Simulation summary

According to r²SCAN, Ta3WMo8 [P1, No. 1] has a resistivity times mean free path along worst axis of 11.8 ×10⁻¹⁶ Ω m².
At the r²SCAN level, Ti6O [Cmmm, No. 65] shows a resistivity times mean free path along worst axis of 38.1 ×10⁻¹⁶ Ω m².
According to r²SCAN, Zr3NiIr2ZnIn2 [Amm2, No. 38] has a resistivity times mean free path along worst axis of 45.8 ×10⁻¹⁶ Ω m².
According to r²SCAN, Zr5Co2In4 [Pbam] has a resistivity times mean free path along worst axis of 168 ×10⁻¹⁶ Ω m².
According to r²SCAN, CrFe2AlB4 [Pmmm, No. 47] has a resistivity times mean free path along worst axis of 36.1 ×10⁻¹⁶ Ω m².
At the r2SCAN+U+rVV10 level, K2CoBr6 [R-3m, No. 166] shows a resistivity times mean free path along worst axis of 50.8 ×10⁻¹⁶ Ω m² and a spin polarisation of current of 92 %.
According to r²SCAN, V3Co5 [Cmmm, No. 65] has a resistivity times mean free path along worst axis of 17.0 ×10⁻¹⁶ Ω m² and a spin polarisation of current of 18 %.
At the r2SCAN+rVV10 level, Ba2Ni2Ga [R-3m, No. 166] shows a resistivity times mean free path along worst axis of 42.1 ×10⁻¹⁶ Ω m² and a spin polarisation of current of 7 %.
At the r²SCAN level, Cu2MgAsSe4 [I-42m] shows a resistivity times mean free path along worst axis of 61.4 ×10⁻¹⁶ Ω m².
At the r²SCAN level, Ta5Mn4P4 [I4/m] shows a resistivity times mean free path along worst axis of 30.7 ×10⁻¹⁶ Ω m².
At the r²SCAN level, ScRu2Ge2 [I4/mmm, No. 139] shows a resistivity times mean free path along worst axis of 17.7 ×10⁻¹⁶ Ω m².
According to r²SCAN, Ba3Sr4In4 [Immm, No. 71] has a resistivity times mean free path along worst axis of 112 ×10⁻¹⁶ Ω m² and a spin polarisation of current of 59 %.
According to r2SCAN+rVV10, RhAu2Bi4 [C2/m, No. 12] has a resistivity times mean free path along worst axis of 27.0 ×10⁻¹⁶ Ω m².
According to r²SCAN, Y3PtIn3Ge2 [P-62m, No. 189] has a resistivity times mean free path along worst axis of 25.0 ×10⁻¹⁶ Ω m².
According to r²SCAN, Mg2CoGa [P6_3/mmc, No. 194] has a resistivity times mean free path along worst axis of 38.1 ×10⁻¹⁶ Ω m².
At the r²SCAN level, Y6Ru5Zn [Immm, No. 71] shows a resistivity times mean free path along worst axis of 15.8 ×10⁻¹⁶ Ω m².